formula, symmetry, functional, result
NaBiS2, C2/c, r2SCAN+rVV10, crystal density 5.24 g cm⁻³; formation energy ΔE_cp relative to the most competing phases 19 meV atom⁻¹; cohesive energy E_c 3.33 eV atom⁻¹
RbGaSe2, "C2/c, no. 15", r2SCAN+rVV10, crystal density 4.40 g cm⁻³; formation energy ΔE_cp relative to the most competing phases -76 meV atom⁻¹; cohesive energy E_c 3.46 eV atom⁻¹
Th4Si3Bi, "R-3m, no. 166", r2SCAN+rVV10, crystal density 8.74 g cm⁻³; formation energy ΔE_cp relative to the most competing phases 5 meV atom⁻¹; cohesive energy E_c 6.06 eV atom⁻¹; density of states at the Fermi energy 0.26 per eV per atom
Ba2Ca13Pt6In3, "C2/m, no. 12", DFT-r2SCAN, crystal density 5.50 g cm⁻³; formation energy ΔE_cp relative to the most competing phases 20 meV atom⁻¹; cohesive energy E_c 3.78 eV atom⁻¹; density of states at the Fermi energy 0.39 per eV per atom
TbLuBr3, C2/m, r2SCAN+rVV10, crystal density 6.69 g cm⁻³; formation energy ΔE_cp relative to the most competing phases 34 meV atom⁻¹
TlZr4Te5, "P-6m2, no. 187", r2SCAN+rVV10, crystal density 7.72 g cm⁻³; formation energy ΔE_cp relative to the most competing phases 24 meV atom⁻¹; cohesive energy E_c 4.83 eV atom⁻¹; density of states at the Fermi energy 0.39 per eV per atom
Ru4AlSi3, "P4/mmm, no. 123", DFT-r2SCAN, crystal density 8.59 g cm⁻³; formation energy ΔE_cp relative to the most competing phases 7 meV atom⁻¹; cohesive energy E_c 6.07 eV atom⁻¹; density of states at the Fermi energy 0.16 per eV per atom
TiGe2O6, "C2/c, no. 15", DFT-PBEsol, crystal density 4.13 g cm⁻³; formation energy ΔE_cp relative to the most competing phases 68 meV atom⁻¹
RbGaPo2, "C2/c, no. 15", DFT-r2SCAN, crystal density 5.72 g cm⁻³; formation energy ΔE_cp relative to the most competing phases 21 meV atom⁻¹; cohesive energy E_c 2.63 eV atom⁻¹
Lu3NbO7, "C2221, no. 20", DFT-r2SCAN, crystal density 8.64 g cm⁻³; formation energy ΔE_cp relative to the most competing phases 31 meV atom⁻¹; cohesive energy E_c 7.17 eV atom⁻¹
YScMg14, F-43m, DFT-r2SCAN, crystal density 2.09 g cm⁻³; formation energy ΔE_cp relative to the most competing phases 34 meV atom⁻¹; cohesive energy E_c 2.01 eV atom⁻¹; density of states at the Fermi energy 0.60 per eV per atom
PdPtIn2, "Fm-3m, no. 225", DFT-r2SCAN, crystal density 12.56 g cm⁻³; formation energy ΔE_cp relative to the most competing phases 60 meV atom⁻¹; cohesive energy E_c 4.19 eV atom⁻¹; density of states at the Fermi energy 0.31 per eV per atom
Y2Po2O7, Fd-3m, DFT-r2SCAN, crystal density 7.36 g cm⁻³; formation energy ΔE_cp relative to the most competing phases 101 meV atom⁻¹; cohesive energy E_c 5.22 eV atom⁻¹
RbHf5N6, P-3m1, DFT-r2SCAN, crystal density 11.33 g cm⁻³; cohesive energy E_c 6.81 eV atom⁻¹; density of states at the Fermi energy 0.216 per eV per atom
Sr2Ca2Cu(PO4)3, "I-4, no. 82", DFT-r2SCAN, crystal density 3.66 g cm⁻³; formation energy ΔE_cp relative to the most competing phases 68 meV atom⁻¹; cohesive energy E_c 5.64 eV atom⁻¹
AgHg2CdInTeS4, "C2221, no. 20", r2SCAN+rVV10, crystal density 6.20 g cm⁻³; cohesive energy E_c 2.77 eV atom⁻¹